| crystal | system | theory | remark | quadrupole coupling C_Q of ¹⁷O [MHz] | field-gradient asymmetry η |
|---|---|---|---|---|---|
| amorphous InGaZnO4 of low density (4.75 g/cm³) | O atom (bonded to 1 In, 1 Ga and 1 Zn; 2.62 Å from the defect) at an O vacancy (charge 0; the missing O was bonded to 1 In, 1 Ga and 1 Zn; nearest metals In at 1.5 Å, Zn at 1.7 Å, Ga at 2.7 Å, Zn at 2.9 Å and Zn at 3.5 Å) | r2SCAN meta-GGA | such values missed their lab check; a learned potential made the glass; includes a lasting rearrangement of the glass | 4.93 | 0.39 |